According to DFT-r2SCAN, a dilute La dopant on a Ru site in rutile-type RuO$_{2}$ (remark: with a chemical potential of -1.38 eV for the replaced atom) has a dissolution energy from the elemental solute of -5.65 eV.
At the DFT-r2SCAN level, manganese dissolved at low concentration in rocksalt YAs (remark: it replaces Y; with a chemical potential of -3.63 eV for the replaced atom) shows a dissolution energy from the elemental solute of 0.39 eV.
At the DFT-r2SCAN level, gallium dissolved at low concentration in tau-AlMn (P4/mmm) (remark: it replaces Al; with a chemical potential of -0.6 eV for the replaced atom) shows a dissolution energy from the elemental solute of -0.43 eV.
According to DFT-r2SCAN, molybdenum dissolved at low concentration in epsilon-Fe$_{2}$N (P$\bar{3}$1m) (remark: it replaces Fe; with a chemical potential of -0.04 eV for the replaced atom) has a dissolution energy from the elemental solute of -0.42 eV.
At the DFT-r2SCAN level, a dilute Ti dopant on an Ir site in rutile-type IrO$_{2}$ (remark: with a chemical potential of -0.65 eV for the replaced atom) shows a dissolution energy from the elemental solute of -7.29 eV.
At the DFT-r2SCAN level, a dilute O dopant on a N site in tetragonal PdCr$_{3}$N (P$\bar{4}$m2) (remark: with a chemical potential of -1.72 eV for the replaced atom) shows a dissolution energy from the elemental solute of -3.57 eV.
At the DFT-r2SCAN level, zinc dissolved at low concentration in C49-TiSi$_{2}$ (remark: it replaces Si; with a chemical potential of -0.05 eV for the replaced atom) shows a dissolution energy from the elemental solute of 0.01 eV.
According to DFT-r2SCAN, barium dissolved at low concentration in L10 PtCo (P4/mmm) (remark: it replaces Co; with a chemical potential of -0.1 eV for the replaced atom) has a dissolution energy from the elemental solute of 2.98 eV.
According to DFT-r2SCAN, silicon dissolved at low concentration in tetragonal AlFe (P4/mmm) (remark: it replaces Al; with a chemical potential of -0.29 eV for the replaced atom) has a dissolution energy from the elemental solute of -0.32 eV.
At the DFT-r2SCAN level, bismuth dissolved at low concentration in B2 AlNi (remark: it replaces Al; with a chemical potential of -1.14 eV for the replaced atom) shows a dissolution energy from the elemental solute of 2.62 eV.
At the DFT-r2SCAN level, a dilute S solute in Ni4GeSi3 (P21/m) (remark: it replaces Ge; with a chemical potential of 0.0 eV for the replaced atom) shows a dissolution energy from the elemental solute of 0.50 eV.
According to DFT-r2SCAN, iron dissolved at low concentration in orthorhombic AlZr$_{3}$N (Cmcm) (remark: it replaces Al; with a chemical potential of -1.34 eV for the replaced atom) has a dissolution energy from the elemental solute of 0.24 eV.
At the DFT-r2SCAN level, a dilute P solute in Co2Ge (Pnma) (remark: it replaces Ge; with a chemical potential of -0.21 eV for the replaced atom) shows a dissolution energy from the elemental solute of -1.16 eV.
At the DFT-r2SCAN level, niobium dissolved at low concentration in hexagonal GaTa$_{3}$C$_{2}$ (P6$_{3}$/mmc) (remark: it replaces Ta; with a chemical potential of -0.95 eV for the replaced atom) shows a dissolution energy from the elemental solute of -1.06 eV.
At the DFT-r2SCAN level, a dilute Sb solute in A15 Mo3Al (Pm-3n) (remark: it replaces Al; with a chemical potential of -1.03 eV for the replaced atom) shows a dissolution energy from the elemental solute of 0.19 eV.
According to DFT-r2SCAN, a dilute Al solute in D019 Mn3Ga (P63/mmc) (remark: it replaces Ga; with a chemical potential of -0.61 eV for the replaced atom) has a dissolution energy from the elemental solute of -0.65 eV.
At the DFT-r2SCAN level, a dilute Hf solute in Sr2AuN (Cmcm) (remark: it replaces Sr; with a chemical potential of -0.72 eV for the replaced atom) shows a dissolution energy from the elemental solute of -4.90 eV.
At the DFT-r2SCAN level, dilute-limit Cr incorporation in tetragonal europium cobalt arsenide EuCo$_{2}$As$_{2}$ (I4/mmm) (remark: it replaces Co; with a chemical potential of -0.12 eV for the replaced atom) shows a dissolution energy from the elemental solute of 0.03 eV.
At the DFT-r2SCAN level, a dilute F dopant on a N site in delta-WN (remark: with a chemical potential of -0.94 eV for the replaced atom) shows a dissolution energy from the elemental solute of -0.25 eV.
According to DFT-r2SCAN, a dilute Si solute in hcp Ru (P63/mmc) (remark: it replaces Ru) has a dissolution energy from the elemental solute of -0.43 eV, a solution energy referenced to the solute chemical potential at saturation of 0.89 eV, a volume change ΔV of -0.9 Å³ per solute atom and a strongest impurity–vacancy binding energy (vacancy on a neighbouring site) of 0.32 eV.
According to DFT-r2SCAN, silicon dissolved at low concentration in cubic GaSc$_{3}$N (Pm$\bar{3}$m) (remark: it replaces Ga; with a chemical potential of -2.04 eV for the replaced atom) has a dissolution energy from the elemental solute of -1.83 eV.
At the DFT-r2SCAN level, aluminum dissolved at low concentration in hexagonal RhZr$_{6}$Te$_{2}$ (P$\bar{6}$2m) (remark: it replaces Te; with a chemical potential of -2.42 eV for the replaced atom) shows a dissolution energy from the elemental solute of -1.46 eV.
At the DFT-r2SCAN level, zirconium dissolved at low concentration in tetragonal Sn$_{2}$GaNb$_{5}$ (I4/mcm) (remark: it replaces Nb; with a chemical potential of -0.39 eV for the replaced atom) shows a dissolution energy from the elemental solute of -0.86 eV.
At the DFT-r2SCAN level, gallium dissolved at low concentration in orthorhombic Ti$_{4}$GeSi$_{7}$ (I2$_{1}$2$_{1}$2$_{1}$) (remark: it replaces Ge; with a chemical potential of 0.0 eV for the replaced atom) shows a dissolution energy from the elemental solute of 0.15 eV.